We ran DFT-HSE06 on Al3CuRu2 [No. 65] and found that its lowest Γ-point phonon frequency excluding acoustic modes (imaginary reported as negative) is 147.8 cm^-1. When InCsS2 [No. 166] is calculated with PET-MAD-S 1.6 (machine-learned potential), the lowest Γ-point phonon frequency excluding acoustic modes (imaginary reported as negative) is 55.41 cm^-1. When AlMoTi2N2 [No. 44] (12 GPa) is calculated with DFT-r2SCAN, the lowest Γ-point phonon frequency excluding acoustic modes (imaginary reported as negative) is 152.4 cm^-1. When CuRbS [No. 63] is calculated with DFT-r2SCAN, the lowest Γ-point phonon frequency excluding acoustic modes (imaginary reported as negative) is 46.07 cm^-1, the mean high-frequency relative permittivity is 3.432 and the directionally averaged long-wavelength refractive index is 1.853. When ZrAlSe [P4/nmm] (on the lattice of ZrGaSe) is calculated with DFT-HSE06, the lowest Γ-point phonon frequency excluding acoustic modes (imaginary reported as negative) is 105.7 cm^-1. When Au2Ti [No. 139] (uniaxial [100] strain of +2.4%) is calculated with DFT-r2SCAN, the lowest Γ-point phonon frequency excluding acoustic modes (imaginary reported as negative) is 112.7 cm^-1. When Cu4SrAs2 [No. 166] is calculated with DFT-r2SCAN, the lowest Γ-point phonon frequency excluding acoustic modes (imaginary reported as negative) is 59.22 cm^-1. We ran DFT-r2SCAN on Ni4PdMn [No. 216] (remark: doubtful) and found that its lowest Γ-point phonon frequency excluding acoustic modes (imaginary reported as negative) is 58.95 cm^-1. When AlB2Sb3 [No. 156] is calculated with PET-MAD-S 1.6 (machine-learned potential), the lowest Γ-point phonon frequency excluding acoustic modes (imaginary reported as negative) is 58.61 cm^-1. When Cd3MgS2Se2 [No. 160] is calculated with PET-OMAD-S (machine-learned potential), the lowest Γ-point phonon frequency excluding acoustic modes (imaginary reported as negative) is 27.90 cm^-1. When Ag7Sn [Fm-3m] (+1% biaxial strain in the (111) plane) is calculated with SevenNet-0 (machine-learned potential), the lowest Γ-point phonon frequency excluding acoustic modes (imaginary reported as negative) is 51.87 cm^-1. When AlCo7 [No. 225] (uniaxial [001] strain of -0.75%) is calculated with DFT-PBEsol, the lowest Γ-point phonon frequency excluding acoustic modes (imaginary reported as negative) is 94.67 cm^-1. We ran vdW-DF2 on lead metatantalate [No. 12] and found that its lowest Γ-point phonon frequency excluding acoustic modes (imaginary reported as negative) is 49.25 cm^-1. When InGa4PBi4 [No. 160] is calculated with DFT-r2SCAN, the lowest Γ-point phonon frequency excluding acoustic modes (imaginary reported as negative) is 22.25 cm^-1. We ran N12 on silicon diselenide [No. 182] and found that its lowest Γ-point phonon frequency excluding acoustic modes (imaginary reported as negative) is -137.4 cm^-1. When TaHfYO6 [No. 102] is calculated with DFT-r2SCAN, the lowest Γ-point phonon frequency excluding acoustic modes (imaginary reported as negative) is 69.10 cm^-1, the mean high-frequency relative permittivity is 4.421, the directionally averaged long-wavelength refractive index is 2.103 and the Δn (ne − no) is 0.090. We ran PET-MAD-S 1.6 (machine-learned potential) on molybdenum triselenide [No. 74] and found that its lowest Γ-point phonon frequency excluding acoustic modes (imaginary reported as negative) is 35.03 cm^-1. We ran SevenNet-0 (machine-learned potential) on Mo5Sc [No. 12] (+1.5% isotropic strain within the (001) plane) and found that its lowest Γ-point phonon frequency excluding acoustic modes (imaginary reported as negative) is 48.17 cm^-1. We ran DFT-r2SCAN on Mg2CdZn3Te6 [P3m1] (+2.4% biaxial strain in the (0001) plane) and found that its lowest Γ-point phonon frequency excluding acoustic modes (imaginary reported as negative) is 22.61 cm^-1, its mean high-frequency relative permittivity is 6.779 and its directionally averaged long-wavelength refractive index is 2.604. When Ag2PtPd3S6 [No. 164] (8 GPa) is calculated with PET-OMat-S (machine-learned potential), the lowest Γ-point phonon frequency excluding acoustic modes (imaginary reported as negative) is 74.94 cm^-1. We ran HISS on PtPd2Ta [No. 123] and found that its lowest Γ-point phonon frequency excluding acoustic modes (imaginary reported as negative) is 95.07 cm^-1. We ran DFT-HSE06 on Ti2GaSn [I-4m2] and found that its lowest Γ-point phonon frequency excluding acoustic modes (imaginary reported as negative) is 137.7 cm^-1. When Al3Cu2RhZr3 [No. 189] is calculated with MACE-MPA-0 (machine-learned potential), the lowest Γ-point phonon frequency excluding acoustic modes (imaginary reported as negative) is 106.3 cm^-1. We ran DFT-r2SCAN on NaPN2 [No. 122] (keeping the CuPN2 lattice) and found that its lowest Γ-point phonon frequency excluding acoustic modes (imaginary reported as negative) is 182.6 cm^-1, its mean high-frequency relative permittivity is 3.721, its directionally averaged long-wavelength refractive index is 1.929 and its Δn (ne − no) is 0.099.